Computed values

compound; symmetry; system; functional; ¹¹B quadrupolar coupling constant CQ [MHz]; electric field gradient asymmetry parameter; Voronoi atomic spin population ρ [electrons]; net s-electron spin within the atom's projector augmented-wave sphere [electrons]; p contribution to the site's PAW-sphere spin magnetisation [electrons]
h-boron nitride; P63/mmc, #194; Si–vacancy defect pair (Si_B–v_N), at the measured lattice, charge -1, spin 1/2, about C2 symmetry, nucleus: B with 3 N at 1.45 to 1.48 Å, 3.58 Å from the atom with the most spin; HSE06 hybrid DFT; 3.58; 0.14; 0.017; 0.001; 0.011